{"formula": "As substituting for Si at the (103)[010] symmetric tilt grain boundary in C11b WSi2", "case": "one solute atom per 1.00 nm²", "xc": "DFT (PBEsol)", "remark": "not checked against measurements", "change in ideal work of separation per segregant atom, Rice-Wang thermodynamic model, segregant at its most favourable site on either fracture surface (negative if embrittling) [eV]": -0.93}
{"formula": "interfacial Mn at coincident Cu(001)/TiN(001)", "case": "one impurity atom per 0.83 nm², near-coincidence match of 13:9 surface cells, in-plane rotation 33.7°, misfit accommodated by straining TiN 1.5% and 1.5%", "xc": "RPBE", "remark": "the same calculation in r2SCAN missed its lab check; an idealized interface, with no sites tried inside the TiN", "Rice-Wang strengthening energy per solute atom (positive = strengthening, negative = embrittling), solute remaining on the TiN surface [eV]": 2.39}
{"formula": "interfacial W in the Mo(110)/N-TiN(111) coincidence interface (N-terminated TiN)", "case": "one impurity atom per 0.98 nm², near-coincidence match of 14:13 surface cells, in-plane rotation 0.8°, misfit accommodated by straining TiN 0.2% and -2.7%", "xc": "RPBE", "remark": "the same calculation in r2SCAN missed its lab check; an idealized interface, with no sites tried inside the TiN; the fracture surfaces are metastable", "Rice-Wang strengthening energy per solute atom (positive = strengthening, negative = embrittling), solute remaining on the TiN surface [eV]": -0.66}
{"formula": "sigma-5 (210)[001] symmetric tilt grain boundary in fcc Cu with F impurity", "case": "one impurity atom per 0.86 nm²", "xc": "DFT (PBEsol)", "remark": "only its sign in r2SCAN was checked against measurements", "change in ideal work of separation per segregant atom, Rice-Wang thermodynamic model, segregant at its most favourable site on either fracture surface (negative if embrittling) [eV]": -1.72}
{"formula": "interstitial O at the coincidence interface of B20 CoSi(001) with two sheets of graphene", "case": "one solute per 0.77 nm² of interface, 4:15 surface-cell match, rotation angle 15°, graphene under 0.8% and -3% in-plane strain", "xc": "rev-vdW-DF2", "remark": "the same calculation in r2SCAN missed its lab check; an idealized interface, with no sites tried inside the graphene; the interface was relaxed in a higher electronic state", "Rice-Wang strengthening energy per solute atom (negative if embrittling) with the solute on the graphene fracture surface [eV]": 3.56}
{"formula": "Ag_Al at the Σ3 (112)[1-10] STGB in CsCl-type RuAl", "case": "one impurity atom per 0.87 nm²", "xc": "DFT (PBEsol)", "remark": "not checked against measurements; a lower, rearranged form isn't counted", "Δ(2γ_int) per solute atom in the Rice-Wang model, solute in the as-cleaved position (negative = embrittling) [eV]": -0.77}
{"formula": "N at the coincidence interface of Mo(110) with bcc Ta(110)", "case": "one solute atom per 0.63 nm², matched at 9:8 surface cells, rotated by 19.5°, Ta strained by 1.1% and 1.1%", "xc": "DFT (r2SCAN)", "remark": "this method missed its lab check; an idealized interface, with no sites tried inside the Ta; an atom of the conductor has entered the other material", "Rice-Wang strengthening energy per solute atom (positive = strengthening, negative = embrittling), solute remaining on the Ta surface [eV]": -1.74, "ΔW_sep per unit area, solute staying with the Ta slab on separation [J/m²]": -0.44}
{"formula": "(101) twin boundary in MnP-type NiSi with interstitial H", "case": "one impurity atom per 1.01 nm²", "xc": "DFT (PBEsol)", "remark": "not checked against measurements; the fracture surfaces are metastable", "Δ(2γ_int) per solute atom in the Rice-Wang model, solute in the as-cleaved position (negative = embrittling) [eV]": -0.41}
{"formula": "Ti substituting for Co at the coincidence interface of Si-terminated CoSi2(111) with Ta-terminated WC-type TaN(0001)", "case": "one impurity atom per 0.86 nm², near-coincidence match of 7:12 surface cells, in-plane rotation 10.9°, misfit accommodated by straining TaN -2.2% and -2.2%", "xc": "DFT (PBEsol)", "remark": "the same calculation in r2SCAN missed its lab check; an idealized interface, with no sites tried inside the TaN; the conductor would break within itself first", "Rice-Wang strengthening energy per solute atom (positive = strengthening, negative = embrittling), solute remaining on the TaN surface [eV]": 1.59}
{"formula": "F solute at the (10-12)[1-210] symmetrical tilt grain boundary in hcp Ru", "case": "one impurity atom per 0.69 nm²", "xc": "DFT (r2SCAN)", "remark": "only its sign was checked against measurements", "Δ(2γ_int) per solute atom in the Rice-Wang model, solute in the as-cleaved position (negative = embrittling) [eV]": -2.88, "change in work of separation per unit area (solute left in its as-cleaved position) [J/m²]": -0.67}
{"formula": "Cu at the Ru(0001)/bilayer graphene coincidence interface", "case": "one solute per 0.82 nm² of interface, 13:16 surface-cell match, rotation angle 13.9°, graphene under -1% and -1% in-plane strain", "xc": "r²SCAN+rVV10", "remark": "the same calculation in r2SCAN missed its lab check; an idealized interface, with no sites tried inside the graphene", "Rice-Wang strengthening energy per solute atom (positive = strengthening, negative = embrittling), solute remaining on the Ru surface [eV]": -0.01, "ΔW_sep per unit area, solute staying with the Ru slab on separation [J/m²]": 0.00}
{"formula": "cobalt segregated at the Cu(111)∥N-terminated wz-AlN(000-1) coincidence interface", "case": "one impurity atom per 0.72 nm², near-coincidence match of 13:9 surface cells, in-plane rotation 13.9°, misfit accommodated by straining AlN -2.2% and -2.2%", "xc": "DFT (PBEsol)", "remark": "the same calculation in r2SCAN missed its lab check; an idealized interface, with no sites tried inside the AlN; the fracture surfaces are metastable; the conductor would break within itself first; includes a transfer of charge that parted faces wouldn't have", "Rice-Wang strengthening energy per solute atom (positive = strengthening, negative = embrittling), solute remaining on the AlN surface [eV]": -2.13}
{"formula": "interstitial C atom at the Σ11 (113)[1-10] symmetric tilt boundary of fluorite-structured CoSi2", "case": "one impurity atom per 0.94 nm²", "xc": "RPBE", "remark": "not checked against measurements; the fracture surfaces are metastable", "Δ(2γ_int) per solute atom in the Rice-Wang model, solute in the as-cleaved position (negative = embrittling) [eV]": 0.35}
{"formula": "Cl substituting for Mo at the coincidence interface of tetragonal MoSi2(110) with β-Si3N4(0001)", "case": "one impurity atom per 0.53 nm², near-coincidence match of 3:1 surface cells, in-plane rotation 29.9°, misfit accommodated by straining Si3N4 3.1% and 2.8%", "xc": "DFT (PBEsol)", "remark": "the same calculation in r2SCAN missed its lab check; an idealized interface, with no sites tried inside the Si3N4; the fracture surfaces are metastable; includes a transfer of charge that parted faces wouldn't have", "Rice-Wang strengthening energy per solute atom (positive = strengthening, negative = embrittling), solute remaining on the Si3N4 surface [eV]": -1.03}
{"formula": "sulfur at the coincidence-lattice interface of iridium (111) with the oxygen-terminated (0001) face of α-quartz SiO2", "case": "one impurity atom per 0.83 nm², near-coincidence match of 13:4 surface cells, in-plane rotation 13.9°, misfit accommodated by straining SiO2 -0.4% and -0.4%", "xc": "DFT (PBEsol)", "remark": "the same calculation in r2SCAN missed its lab check; an idealized interface, with no sites tried inside the SiO2; the partner has distorted; the fracture surfaces are metastable; the bare oxygen-rich face may have a lower form", "Rice-Wang strengthening energy per solute atom (positive = strengthening, negative = embrittling), solute remaining on the Ir surface [eV]": -2.07}
{"formula": "interstitial H at the coincidence interface of Al3Sc(111) with two sheets of graphene", "case": "one solute atom per 0.87 nm², matched at 3:16 surface cells, rotated by 30°, graphene strained by 1.8% and 1.8%", "xc": "rev-vdW-DF2", "remark": "the same calculation in r2SCAN missed its lab check; an idealized interface, with no sites tried inside the graphene", "Rice-Wang strengthening energy per solute atom (positive = strengthening, negative = embrittling), solute remaining on the Al3Sc surface [eV]": 0.02}